Calculated properties

Ag₂ZnCoS₃ (#9) | HSE06+D3 | computed band gap: 2.2 eV
Ge₂N (#9) | DFT-r2SCAN | density: 5.02 g/cm³ | energy above competing phases: 83 meV/atom | cohesive energy: 4.19 eV/atom
Hf6GaPb (Fm-3m) | DFT-r2SCAN | volume: 21 Å³/atom
HfTiSe₃ (#11) | r2SCAN+rVV10 | volume: 22 Å³/atom